Simulation summary

When the B20 CoSi(001) / 4 atomic planes of rock-salt TiN(001) / B20 CoSi(001) junction (bottom layer first, near-coincidence cell with 1, 2 and 1 surface unit cells, strain no more than 2.4%, twist angles between neighbouring crystals' close-packed directions θ1 = 23°, θ2 = 23°) is calculated with DFT (r2SCAN) (remark: an idealized interface), the net QTAIM charge per unit area of the lower CoSi is 1.0 e/nm², the σ_Bader(TiN) is -1.9 e/nm² and the net Bader charge per area σ_Bader of the upper CoSi is 1.0 e/nm².